Computed values

r²SCAN run on Sn2SO5 [C2/m], on the lattice of Pb2SO5 finished: calculated minimum direct energy gap = 3.223 eV
r²SCAN run on ZrSiO4 [I41/amd], +0.5% biaxial strain in the (100) plane finished: calculated minimum direct energy gap = 5.423 eV